DFT results

At the DFT-r2SCAN level, Fe6Ge2B(10-10) surface in No. 189 (Fe-terminated, with Ge beneath) shows a change in distance of the outermost Fe atoms from the slab midplane on relaxation of -0.15 angstrom.
According to r2SCAN with HSE06 band edges, the hydrogen interstitial (H_i) in In3AlP4 in No. 215 (in the growth that favours it most) has an energy of formation for net charge +1 with the electron chemical potential at the VBM of 0.79 eV and an energy of formation for net charge -1 with the electron chemical potential at the VBM of 3.36 eV.
At the DFT-HSE06 level, a complex of a tantalum atom occupying a hafnium lattice site and a lanthanum atom occupying a zirconium lattice site (Ta_Hf–La_Zr) in HfZrO4 in No. 7 (an ordered alloy) shows a metastable (1−/2−) charge transition level above the VBM of 5.16 eV, a metastable (1−/2−) charge transition level below the CBM of 0.42 eV, a metastable (2−/3−) charge transition level above the VBM of 5.14 eV and a metastable (2−/3−) charge transition level below the CBM of 0.44 eV.
At the r2SCAN with HSE06 band edges level, an aluminum atom occupying a magnesium lattice site (Al_Mg) in antiperovskite Mg3BiN shows a (1+/0) charge transition level above the VBM of 1.26 eV and a (1+/0) charge transition level below the CBM of 0.00 eV.
At the r2SCAN+rVV10 level, a neutral sulfur vacancy defect (Vac_S) in C8H8CdN6S2 in No. 14 (S-rich) shows a formation energy E_f of 1.30 eV.
According to DFT-HSE06, a strontium-on-yttrium antisite (Sr_Y) in Sr2YAlTe5 in No. 36 (remark: further charges may be stable) has a (0/1−) charge transition level above the VBM of 0.04 eV and a (0/1−) charge transition level below the CBM of 1.73 eV.
At the DFT-r2SCAN level, a complex of an indium atom occupying a gallium lattice site and a germanium atom occupying a gallium lattice site (In_Ga–Ge_Ga) in beta-Ga2O3 in No. 12 shows a relative energy of the most stable configuration found at 4.47 Å separation (q = +1, closest pair set to zero) of 0.01 eV.
At the r2SCAN+rVV10 with HSE06 band edges level, Ag vacancy in Ag2GaAlTe4 in I-4 (site 2c at 0 0.5 0.25, in the growth that favours it most) shows an energy of formation for net charge 0 with the electron chemical potential at the VBM of 0.58 eV and an energy of formation for net charge -1 with the electron chemical potential at the VBM of 0.62 eV.
At the DFT-r2SCAN level, orthorhombic Ca3AsN(121) surface (terminated by 4 Ca, with Ca beneath) shows a calculated E_g,surf of 0.70 eV.
According to DFT-r2SCAN, a neutral germanium vacancy defect (Vac_Ge) in LaAuGe in No. 186 (Ge-rich) has a formation energy E_f of 2.43 eV.
At the r2SCAN+rVV10 level, As2O3 in No. 4 (layer: kind 1 of 2) shows a monolayer thickness t (top to bottom atomic plane) of 2.07 angstrom, a bulk layer spacing d of 4.31 angstrom and a closest interlayer contact distance of 2.89 angstrom.
According to DFT-r2SCAN, a neutral Ni vacancy in La3Ni4Ge4 in Immm (site 4j at 0.5 0 0.1, Ni-rich) has a formation energy E_f of 0.80 eV.
According to r2SCAN with HSE06 band edges, the hydrogen interstitial (H_i) in RuGa3 in No. 136 (in the growth that favours it most) has an energy of formation for net charge +1 with the electron chemical potential at the VBM of 0.68 eV and an energy of formation for net charge -1 with the electron chemical potential at the VBM of 1.95 eV.
At the DFT-r2SCAN level, Ba2PtZn2(100) surface in No. 12 (Ba-terminated, with Zn beneath) shows a change in distance of the outermost Ba atoms from the slab midplane on relaxation of -0.19 angstrom.
At the DFT-HSE06 level, MoO2F2 in No. 26 (remark: The exfoliation energy lies outside the usual range, so it may be wrong) shows a calculated electronic band gap of a single layer of 4.02 eV.
According to r2SCAN with HSE06 band edges, Mg on Li's site in Li2W2O7 in P-1 (site 2i at 0.14 0.5 0.77) (remark: further charges may be stable) has a zero-phonon line energy E_ZPL for capture of a hole by the defect with charge 0 of 3.71 eV, a relaxation energy for hole capture in charge state 0 of 1.06 eV, a mean phonon energy of the q → q + 1 hole-capture transition with q = 0 of 77 meV, a classical barrier ΔE_b for non-radiative hole capture in the 0 charge state of 1.66 eV, a peak photon energy emitted if hole capture by the 0 charge state is radiative of 2.65 eV and a PL band width W(300 K) for hole capture by the 0 state of 0.71 eV.
According to DFT-HSE06, the (001) surface of BaMoOF4 in Pbcm (ending in half a plane of O over F, from the bulk band edges) has an electron affinity χ of 4.29 eV.
According to r2SCAN with HSE06 band edges, a magnesium vacancy defect (Vac_Mg) in orthorhombic MgSnN2 (in equilibrium with the phases into which the crystal would decompose) has an energy of formation for net charge +4 with the electron chemical potential at the VBM of 3.79 eV, an energy of formation for net charge +3 with the electron chemical potential at the VBM of 4.07 eV, an energy of formation for net charge +2 with the electron chemical potential at the VBM of 3.70 eV and an energy of formation for net charge -2 with the electron chemical potential at the VBM of 8.82 eV.
According to DFT-HSE06, tetragonal SiS2(110) surface in No. 122 (S-terminated, with Si beneath, from the bulk band edges) has an E_vac − E_VBM of 8.10 eV.
According to DFT-r2SCAN, CuPdRhS4(101) surface in No. 74 (Rh-terminated, with Cu beneath and, on the other side, Cu-terminated, with 3 S beneath) has a mean specific surface energy of 0.98 J/m² and an average tensile surface stress (τ_11 + τ_22)/2 of 0.0 N/m.
At the r2SCAN+U level, titanite-type MnSi2O5 shows an energy above the ground-state hull of 73 meV per atom and a crystal density of 4.08 g/cc.
According to r2SCAN+rVV10, the (10-1) surface of UO2(SeO3) in No. 11 (terminated by 2 O, with O2Se beneath, from the bulk band edges) has an E_vac − E_VBM of 8.27 eV.
At the DFT-r2SCAN level, Na_i migration in 3C-SiC in No. 216 (singly positive) shows an E_mig for 3D diffusion of 1.96 eV.
According to DFT-r2SCAN, a chemically disordered alloy of AgGa(S0.75Se0.25)2 in No. 122 has a mean nearest-neighbor Ag–S bond distance of 2.55 angstrom, a mean nearest-neighbor Ag–Se bond distance of 2.67 angstrom, a mean nearest-neighbor Ga–S bond distance of 2.29 angstrom and a mean nearest-neighbor Ga–Se bond distance of 2.40 angstrom.